DFT results

ωB97X-D3(BJ) predicts that gaseous NiH(iPr-amd) (name: (N,N'-diisopropylacetamidinato)hydridonickel) has a Hirshfeld charge on the Ni atom of 0.28 e, a Hirshfeld charge on the lone H on the central Ni of -0.18 e, a Hirshfeld charge on the N,N'-diisopropylacetamidinato ligand of -0.10 e, a Hirshfeld spin population on the Ni atom of 1.73, a Hirshfeld spin population on the lone H on the central Ni of 0.06 and a Hirshfeld spin population on the N,N'-diisopropylacetamidinato ligand of 0.21.